RPBE//r²SCAN+rVV10 gives the etch step (*O)3Si(OCH3) + HF(g) + H2O(g) → (*O)2SiF(OCH3) + *OH + H2O(g) (HF breaking the Si-O back bond, with H2O as the proton's relay) on OH-terminated SiO2(101) (α-cristobalite, single silanols, 4.9 OH nm⁻²) (periodic slab with a lateral area of 1.63 nm²) (remark: r2SCAN+rVV10 missed its lab check on barriers) an Ea (from the adsorbed state) of 1.50 eV and a ΔE‡ measured from the separated reactants of 0.62 eV.

rev-vdW-DF2//r²SCAN+rVV10 predicts that the etch step *WO + *F → WOF(g) (the W is an adatom, and takes F from the terrace) on W(110) + 0.9 F nm⁻² (terrace) (lateral cell area of 1.13 nm²) (remark: not checked against measurements) has an activation energy of 0.96 eV and a transition-state energy relative to the adsorbed products of 1.99 eV.

optB88-vdW//r²SCAN+rVV10 gives the reaction HfCp(NMe2)3 → C11H22HfN3* + H* (by C-H scission, with the H going to the surface's N; HfCp(NMe2)3 = (cyclopentadienyl)tris(dimethylamido)hafnium) on bare TiN(100) surface (lateral cell area: 1.16 nm²) (remark: r2SCAN+rVV10 missed its lab check on barriers; crowded by its periodic images) an activation barrier relative to the adsorbed state of 1.34 eV and a transition-state energy referenced to the reactants at infinite separation of -0.62 eV.

r²SCAN+rVV10 gives the reaction SiH2* → Si* + H2(g) (elimination from an adsorbed fragment; the group's H leaves with one of its own H atoms) bridging the two atoms of one dimer (Si and Si) on otherwise clean silicon (001)-(2×1) surface (2.36 nm² slab cell) (remark: not checked against measurements; a higher saddle may lie on the way) an activation energy of 1.78 eV, an energy barrier of the reverse surface reaction, from adsorbed products of 0.09 eV and a max(Ej − Ei) over all states i and later states j of the reaction path, including the desorbed state of 1.78 eV.

optB88-vdW//r²SCAN+rVV10 predicts that the reaction O-H* + GeCl4 → O-GeCl3* + HCl on OH-terminated amorphous Al2O3 (7.2 OH nm⁻²) (lateral cell area: 1.11 nm²) (remark: r2SCAN+rVV10 missed its lab check on barriers; includes a surface proton's move; one patch of a glass that a learned potential made; the slab has a lower form) has an activation barrier relative to the adsorbed state of 0.22 eV.

r²SCAN+rVV10 predicts that the reaction Br* + H* → HBr(g) (recombinative desorption) at the two atoms of one dimer (Ge-Br and Ge-H) on otherwise clean silicon (001)-(2×1) surface (2.36 nm² slab cell) (remark: this method missed its lab check on barriers; no saddle was found) has an activation energy of 2.16 eV.

rev-vdW-DF2//r²SCAN+rVV10 predicts that the reaction Mo(NMe2)3* + H2 → MoH(NMe2)2* + HNMe2 on amorphous Si3N4 with 4.3 NH2 and 4.3 NH per nm², carrying the product of N-H* + Mo(NMe2)4 → N-Mo(NMe2)3* + HNMe2 (lateral cell area: 1.16 nm²) (remark: not checked against measurements; its edge-sharing tetrahedra may be unusually reactive; one patch of a glass that a learned potential made; the reference surface relaxed to a lower form; the slab has a lower form) has an activation barrier relative to the adsorbed state of 1.04 eV, a transition-state energy referenced to the reactants at infinite separation of 0.98 eV and a reaction energy from the separated reactants to the separated products, with the surface annealed of 0.87 eV.

optB88-vdW//r²SCAN+rVV10 gives the reaction O-H* + Mo(cht)(CO)3 → O-Mo(CO)3(cht·H)* (Mo(cht)(CO)3 = tricarbonyl(cycloheptatriene)molybdenum) on OH-terminated amorphous Ta2O5 (4.7 OH nm⁻²) (lateral cell area: 1.27 nm²) (remark: r2SCAN+rVV10 missed its lab check on barriers; one patch of a glass that a learned potential made; the saddle may be that of another motion; the slab has a lower form) an activation barrier relative to the adsorbed state of 1.28 eV and a transition-state energy referenced to the reactants at infinite separation of -0.26 eV.

HSE06-D3(BJ)//r²SCAN+rVV10 predicts that the reaction SiH3* + H* → SiH2* + H2(g) (elimination from an adsorbed fragment; the group's H leaves with the other site's H) at an atom of a step's edge and the lower terrace's nearest (Si-SiH3 and C-H) on stepped 4H-SiC(000-1) surface with bilayer steps, H-terminated except at the reaction site (2.62 nm² slab cell) (remark: not checked against measurements) has an activation energy of 3.08 eV and an energy barrier of the reverse surface reaction, from adsorbed products of 2.32 eV.

r²SCAN+rVV10 gives the reaction C2H5O* → C2H5* + O* at a full inhibitor layer of ethanol (bound by EtOH → C2H5O* + ½ H2; 5.7 per nm²) on bare Ru(0001) slab (lateral cell area: 1.57 nm²) (remark: this method missed its lab check on layers' densities and losses; the reference surface relaxed to a lower form) an activation barrier of 1.47 eV.

r²SCAN+rVV10 gives the reaction C5H13O2Si* + H2 → C5H14O2Si + H* at a full inhibitor layer of trimethoxy(propyl)silane (bound by Si(nPr)(OMe)3 + H* → SiC5H13O2* + CH4O; 2.5 per nm²) on amorphous HfO2 with 6.7 OH per nm² (1.19 nm² cell) (remark: this method missed its lab check on layers' densities and losses; a higher saddle may lie on the way; one patch of a glass that a learned potential made; the reference surface relaxed to a lower form) an activation barrier relative to the adsorbed state of 1.96 eV and a transition-state energy referenced to the reactants at infinite separation of 1.91 eV.

HSE06-D3(BJ)//r²SCAN+rVV10 predicts that the reaction Ge-H* + MoO2Cl2 → Ge-MoO2Cl* + HCl (ligand exchange on a hydrogen-ended surface) on Ge(111), with one H on each top Ge atom (1.25 nm² cell) (remark: not checked against measurements) has an Ea from the adsorbed state of 1.14 eV, an apparent barrier referenced to separated reactants of 0.62 eV, an energy barrier of the reverse surface reaction, from adsorbed products of 0.56 eV and a max(Ej − Ei) over all states i and later states j of the reaction path, including the desorbed state of 1.14 eV.

r²SCAN+rVV10 gives the reaction Si-O + H2O → Si-OH + H-O of one molecule with one Si-O bond in non-crystalline MgSiO3 (bond with min. ETS among those tested) (remark: barely checked against measurements; a learned potential made the glass; probably about 0.2 eV too low, to judge by coupled cluster on molecules; the search is unsure in glasses with a metal; the attacked bond doesn't fully break; includes the molecule's move from another atom, where it may react more easily) an ETS − E(lowest state of the molecule beside the bond) of 0.49 eV.

HSE06-D3(BJ)//r²SCAN+rVV10 predicts that the reaction Ru(dmbd)(CO)3 → Ru(dmbd)(CO)2* + CO (Ru(dmbd)(CO)3 = tricarbonyl(2,3-dimethylbutadiene)ruthenium) on amorphous WO3 with 4.1 OH per nm² (a model of tungsten's native oxide) (1.46 nm² cell) (remark: r2SCAN+rVV10 missed its lab check on barriers; a lower path may exist; one patch of a glass that a learned potential made) has an activation barrier relative to the adsorbed state of 1.53 eV and a transition-state energy referenced to the reactants at infinite separation of 0.82 eV.